HSE06 predicts that a N substitutional on O paired with an Al substitutional on Si in quartz (silica) in P3$_{2}$21, #154 (remark: the host may rearrange around Al_Si–N_O(+2)) has a binding energy E$_{b}$ (Fermi energy at the valence band edge, energy released on pairing) of 2.26 eV.